Task: estimate the BLYP result for intermetallic Ba4MgSn in P4/mmm, #123.
Answer: theoretical band gap 0.0 eV

Q: What does HSE06 give for Ga substituting for Ge (next to 3 In) in Ba3In2Ge4 in C2/m (1 in 12)?
A: The density of states within about 0.4 eV of the Fermi energy is 0.195 states/eV per atom.

Task: estimate the HSE06 result for a (10-11)-oriented intermetallic La4InGa2 surface in R-3m, #166 (slab thickness = 8.9 Å).
Answer: density of states within about 0.2 eV of the Fermi energy 0.592 states/eV per atom

Task: estimate the HISS result for a (10-10)-oriented Na3Ba3PBi2 surface in P-62m, #189 (slab thickness = 14.5 Å) (remark: doubtful: it includes the strain energy of another functional's geometry).
Answer: surface energy per unit area 0.6 J/m²

Q: What does r²SCAN give for intermetallic LaY5Bi6 in C2/m, #12?
A: The enthalpy of formation is -1.2 eV/atom.

Task: estimate the r²SCAN result for intermetallic Ba3SrPt3 in R-3, #148.
Answer: density of states within about 0.4 eV of the Fermi energy 0.493 states/eV per atom

Task: estimate the r²SCAN result for a (11-20)-oriented In4GaTe3Se2 surface in R-3m, #166 (slab thickness = 6.3 Å) (remark: doubtful: the cell's symmetry or starting geometry may have kept it from a lower structure).
Answer: surface energy per unit area 0.3 J/m²

Q: What does r²SCANh give for HgZnCd2S4 in Amm2?
A: The theoretical band gap is 1.7 eV.

Task: estimate the PET-MAD-S 1.6 (machine-learned potential) result for intermetallic Ca3Pd2Au7 in C2/m, #12.
Answer: atomic volume 20 Å3/atom

Task: estimate the HSE06 result for the (110) surface of ZrPdIn2 in P4/mmm (4.5 Å film).
Answer: theoretical band gap 0.0 eV

Task: estimate the AM05 result for a (11-20)-oriented intermetallic LaCo2 surface in P6/mmm, #191 (slab thickness = 3.9 Å).
Answer: work function Φ 3.1 eV

Task: estimate the r²SCAN+rVV10 result for the (010) face of lithium manganese fluoride (LiMnF4) in P21/c, #14 (slab thickness = 9.3 Å).
Answer: largest atomic spin magnetic moment 3.430 μ_B

Q: What does MS1 give for SnPtS2Se2 in C2, #5?
A: The theoretical occupied-unoccupied gap is 0.086 eV.

Task: estimate the r²SCAN+D3(BJ) result for WMo3S7Se in Cm, #8.
Answer: a-axis lattice constant 25.50 angstrom, length of lattice vector b 3.185 angstrom and c 5.515 angstrom

Q: What does PBEsol give for a neutral Si-on-C antisite in Sc3SiC in Pm-3m (35-atom cell)?
A: The density of states within about 0.4 eV of the Fermi energy is 0.421 states/eV per atom.

Q: What does PBEsol give for a neutral vacancy on the Pt sublattice (V_Pt) (site 3 of 3) in calcium platinum copper germanide (Ca2Pt4CuGe3) in P-4m2, #115 (30-atom simulation cell)?
A: The density of states within about 0.4 eV of the Fermi energy is 0.476 states/eV per atom.